DFT results

Ga₂IrRuSr (I4̄m2), neutral Ru-on-Ir antisite (Ru_Ir), 25-atom host supercell; r2SCAN+SOC; mean density of states in a window of roughly ±0.4 eV centred on E_F: 0.789 states/eV per atom